Simulation summary

When a V₂MoAu(101) slab (space group P4/nmm, #129) (thickness t = 9.0 Å) is calculated with r²SCAN+SOC, the WF is 4.19 eV. We ran DFT (LDA) on an ordered Hf₀.₅Ti₀.₅Ni(010) slab (space group P2₁/m, #11) (thickness t = 9.9 Å) (remark: doubtful: it includes the strain energy of another functional's geometry) and found that its surface energy is 2.40 J m⁻². We ran PBEsol+SOC on a CrMn₂Si(110) slab (space group Fm-3m, #225) (thickness t = 3.9 Å) (remark: doubtful) and found that its WF is 4.78 eV. When Ba2TaS2Se2 (space group I4/mmm) is calculated with DFT-r2SCAN, the cell volume per atom is 27.3 Å3/atom.